[HSE06 on r²SCAN geometries] amorphous indium-zinc oxide (2:1 In:Zn), H atom (neighbours Zn at 1.72 Å (which has 4 O), In at 2.30 Å (6 O); nearest O at 2.40 and 2.52 Å) with the most spin in its sphere at interstitial H (charge 0; as H on metal; nearest metals Zn at 1.7 Å, In at 2.3 Å, Zn at 2.4 Å, Zn at 2.6 Å and In at 3.2 Å) (remark: a learned potential made the glass; the structure isn't a minimum in HSE06; this form is never the stable one in HSE06): isotropic ¹H hyperfine coupling = 912 MHz, principal ¹H hyperfine value (smallest in size) = 910 MHz, principal ¹H hyperfine value (middle in size) = 912 MHz, principal ¹H hyperfine value (largest in size) = 914 MHz
[HSE06 on r²SCAN geometries] non-crystalline InGaZnO4 formed by cooling at 270 kelvin per picosecond, H atom (neighbours Zn at 1.69 Å (which has 4 O), In at 1.94 Å (5 O); nearest O at 2.39 and 2.48 Å) at an O vacancy holding one H (charge 0; as H on metal; the missing O was bonded to 1 In, 1 Ga and 1 Zn; nearest metals Zn at 1.7 Å, In at 2.1 Å, Ga at 2.5 Å, Zn at 3.2 Å and Zn at 3.5 Å) (remark: not checked against measurements; a learned potential made the glass; this form is never the stable one in HSE06): isotropic ¹H hyperfine coupling = 6.8 MHz, principal ¹H hyperfine value (smallest in size) = 5.9 MHz, principal ¹H hyperfine value (middle in size) = 6.0 MHz, principal ¹H hyperfine value (largest in size) = 8.6 MHz
[LAK on r²SCAN geometries] amorphous multicomponent oxide with In, Ga and Zn cations in a mole ratio of 1:4:1, H atom (neighbours Zn at 1.77 Å (which has 5 O); nearest O at 2.33 and 2.33 Å; H at 2.25 Å) with the most spin in its sphere at an O vacancy holding two H (charge +1; as two H on metals; the missing O was bonded to 3 Ga and 1 Zn; nearest metals Ga at 1.8 Å, Ga at 2.0 Å, Ga at 2.4 Å, Zn at 2.5 Å and Ga at 3.5 Å) (remark: a learned potential made the glass; the structure isn't a minimum in HSE06; this form is never the stable one in HSE06): isotropic ¹H hyperfine coupling = 1064 MHz, principal ¹H hyperfine value (smallest in size) = 1061 MHz, principal ¹H hyperfine value (middle in size) = 1065 MHz, principal ¹H hyperfine value (largest in size) = 1066 MHz
[LAK on r²SCAN geometries] amorphous In-Zn oxide (In:Zn = 1:3), H atom (neighbours Zn at 1.61 Å (which has 3 O), Zn at 1.76 Å (4 O); nearest O at 2.67 and 2.73 Å; H at 1.84 Å) at an O vacancy holding two H (charge +1; as two H on metals; the missing O was bonded to 2 In and 2 Zn; nearest metals Zn at 1.8 Å, Zn at 2.4 Å, In at 2.5 Å, In at 2.6 Å and Zn at 2.7 Å) (remark: a learned potential made the glass; the structure isn't a minimum in HSE06; this form is never the stable one in HSE06): isotropic ¹H hyperfine coupling = 170 MHz, principal ¹H hyperfine value (smallest in size) = 168 MHz, principal ¹H hyperfine value (middle in size) = 169 MHz, principal ¹H hyperfine value (largest in size) = 172 MHz
[LAK on r²SCAN geometries] amorphous gallium-zinc oxide (5:1 Ga:Zn), H atom (neighbours Ga at 1.57 Å (which has 3 O), Zn at 1.96 Å (3 O); nearest O at 2.47 and 2.67 Å; H at 2.12 Å) at an O vacancy holding two H (charge +1; as two H on metals; the missing O was bonded to 2 Ga and 2 Zn; nearest metals Ga at 2.0 Å, Zn at 2.0 Å, Zn at 2.3 Å, Ga at 2.4 Å and Ga at 3.3 Å) (remark: a learned potential made the glass; this form is never the stable one in HSE06): isotropic ¹H hyperfine coupling = 69.5 MHz, principal ¹H hyperfine value (smallest in size) = 64.5 MHz, principal ¹H hyperfine value (middle in size) = 66.1 MHz, principal ¹H hyperfine value (largest in size) = 78.0 MHz
[DFT-r2SCAN] amorphous multicomponent oxide with In, Ga and Zn cations in a mole ratio of 2:3:1, H atom (neighbours Ga at 1.63 Å (which has 4 O), Ga at 2.00 Å (5 O); nearest O at 2.41 and 2.53 Å) at an O vacancy holding one H (charge 0; as H on metal; the missing O was bonded to 2 In and 2 Ga; nearest metals In at 1.7 Å, Zn at 1.8 Å, Ga at 2.2 Å, Ga at 3.2 Å and Ga at 3.6 Å) (remark: not checked against measurements; a learned potential made the glass; it may ionize in a larger cell; this form is never the stable one in HSE06): isotropic ¹H hyperfine coupling = 31.4 MHz, principal ¹H hyperfine value (smallest in size) = 30.4 MHz, principal ¹H hyperfine value (middle in size) = 30.8 MHz, principal ¹H hyperfine value (largest in size) = 33.1 MHz
[HSE06 on r²SCAN geometries] amorphous Ga-Zn oxide (Ga:Zn = 1:1), H atom (neighbours Zn at 1.78 Å (which has 3 O), Zn at 1.80 Å (3 O); nearest O at 2.45 and 2.48 Å; H at 1.52 Å) at an O vacancy holding two H (charge +1; as two H on metals; the missing O was bonded to 2 Ga and 1 Zn; nearest metals Ga at 2.0 Å, Zn at 2.0 Å, Ga at 2.4 Å, Zn at 3.1 Å and Ga at 3.2 Å) (remark: a learned potential made the glass; the structure isn't a minimum in HSE06; this form is never the stable one in HSE06): isotropic ¹H hyperfine coupling = 472 MHz, principal ¹H hyperfine value (smallest in size) = 464 MHz, principal ¹H hyperfine value (middle in size) = 466 MHz, principal ¹H hyperfine value (largest in size) = 484 MHz
[HSE06 on r²SCAN geometries] amorphous multicomponent oxide with In, Ga and Zn cations in a mole ratio of 1:3:2, H atom (neighbours Ga at 1.56 Å (which has 3 O), Zn at 1.92 Å (3 O); nearest O at 2.51 and 2.71 Å) at an O vacancy holding two H (charge +1; as two H on metals; the missing O was bonded to 1 In, 1 Ga and 2 Zn; nearest metals Ga at 1.7 Å, Zn at 1.9 Å, Zn at 2.3 Å, In at 2.8 Å and Zn at 3.5 Å) (remark: a learned potential made the glass; this form is never the stable one in HSE06): isotropic ¹H hyperfine coupling = 50.5 MHz, principal ¹H hyperfine value (smallest in size) = 46.3 MHz, principal ¹H hyperfine value (middle in size) = 48.6 MHz, principal ¹H hyperfine value (largest in size) = 56.6 MHz
[DFT-r2SCAN] amorphous multicomponent oxide with In, Ga and Zn cations in a mole ratio of 5:1:6, H atom (neighbours Zn at 1.78 Å (which has 4 O), Zn at 1.80 Å (4 O), In at 2.09 Å (4 O); nearest O at 2.27 and 2.37 Å) with the most spin in its sphere at interstitial H (charge 0; as H on metal; nearest metals Zn at 1.8 Å, Zn at 1.8 Å, In at 2.1 Å, Zn at 2.9 Å and In at 3.5 Å) (remark: a learned potential made the glass; the structure isn't a minimum in HSE06; this form is never the stable one in HSE06): isotropic ¹H hyperfine coupling = 530 MHz, principal ¹H hyperfine value (smallest in size) = 528 MHz, principal ¹H hyperfine value (middle in size) = 529 MHz, principal ¹H hyperfine value (largest in size) = 532 MHz
[DFT-r2SCAN] amorphous gallium-zinc oxide (2:1 Ga:Zn), H atom (neighbours Zn at 1.71 Å (which has 3 O), Ga at 1.76 Å (4 O); nearest O at 2.45 and 2.56 Å) at an O vacancy holding one H (charge 0; as H on metal; the missing O was bonded to 2 Ga and 2 Zn; nearest metals Zn at 1.7 Å, Ga at 2.1 Å, Zn at 2.4 Å, Ga at 2.5 Å and Ga at 3.5 Å) (remark: not checked against measurements; a learned potential made the glass; this form is never the stable one in HSE06): isotropic ¹H hyperfine coupling = 4.6 MHz, principal ¹H hyperfine value (smallest in size) = 3.5 MHz, principal ¹H hyperfine value (middle in size) = 3.8 MHz, principal ¹H hyperfine value (largest in size) = 6.4 MHz
[HSE06 on r²SCAN geometries] amorphous Ga2O3, H atom (neighbours Ga at 1.68 Å (which has 4 O), Ga at 2.00 Å (4 O); nearest O at 2.48 and 2.52 Å) at an O vacancy holding one H (charge 0; as H on metal; the missing O was bonded to 3 Ga; nearest metals Ga at 1.8 Å, Ga at 2.0 Å, Ga at 2.6 Å, Ga at 2.7 Å and Ga at 3.0 Å) (remark: not checked against measurements; a learned potential made the glass; it may ionize in a larger cell; this form is never the stable one in HSE06): isotropic ¹H hyperfine coupling = 9.5 MHz, principal ¹H hyperfine value (smallest in size) = 7.7 MHz, principal ¹H hyperfine value (middle in size) = 8.7 MHz, principal ¹H hyperfine value (largest in size) = 12.0 MHz
[LAK on r²SCAN geometries] amorphous In-Ga-Zn oxide (In:Ga:Zn = 2:1:1), H atom (neighbours Zn at 1.73 Å (which has 4 O); nearest O at 2.36 and 2.38 Å) with the most spin in its sphere at interstitial H (charge 0; as H on metal; nearest metals Zn at 1.7 Å, In at 2.5 Å, Ga at 2.6 Å, In at 2.7 Å and In at 2.7 Å) (remark: a learned potential made the glass; this form is never the stable one in HSE06): isotropic ¹H hyperfine coupling = 810 MHz, principal ¹H hyperfine value (smallest in size) = 809 MHz, principal ¹H hyperfine value (middle in size) = 810 MHz, principal ¹H hyperfine value (largest in size) = 812 MHz
[LAK on r²SCAN geometries] amorphous indium-zinc oxide (1:1 In:Zn), H atom (neighbours Zn at 1.72 Å (which has 4 O), Zn at 1.87 Å (4 O); nearest O at 2.23 and 2.31 Å) with the most spin in its sphere at interstitial H (charge 0; as H on metal; nearest metals Zn at 1.7 Å, Zn at 1.9 Å, Zn at 2.5 Å, Zn at 3.1 Å and Zn at 3.1 Å) (remark: a learned potential made the glass; the structure isn't a minimum in HSE06; this form is never the stable one in HSE06): isotropic ¹H hyperfine coupling = 795 MHz, principal ¹H hyperfine value (smallest in size) = 794 MHz, principal ¹H hyperfine value (middle in size) = 795 MHz, principal ¹H hyperfine value (largest in size) = 797 MHz
[HSE06 on r²SCAN geometries] amorphous multicomponent oxide with In, Ga and Zn cations in a mole ratio of 2:1:2, H that isn't a hydroxyl's at an O vacancy holding one H (charge 0; with one electron trapped on metals) (remark: not checked against measurements; a learned potential made the glass; such forms are almost never the stable ones; most sites may ionize in a larger cell): isotropic ¹H hyperfine coupling (mean over 5 sites) = 53 MHz, isotropic ¹H hyperfine coupling (lowest of 5 sites) = -2 MHz, isotropic ¹H hyperfine coupling (highest of 5 sites) = 101 MHz, scatter (1σ) of the isotropic ¹H hyperfine coupling (over 5 sites) = 43 MHz